Simulation summary

| Formula | Space group | Case | Functional | Volume per atom of the crystalline phase at the predicted melting temperature (DFT-MD) [Å3/atom] |
|---|---|---|---|---|
| InRu2V | Fm-3m | temperature: melting, phases: both | ab initio molecular dynamics (r²SCAN, at a learned potential's melting point) | 15.40 |
| In4LiTm3 | P4/mmm | - | ab initio molecular dynamics (r²SCAN, at a learned potential's melting point) | 25.23 |
| Hf4TcZn3 | P4/mmm | - | ab initio molecular dynamics (r²SCAN, at a learned potential's melting point) | 18.56 |
| Nd3Ni2Al5 | P4/mbm | - | ab initio molecular dynamics (r²SCAN+rVV10, at a learned potential's melting point) | 20.85 |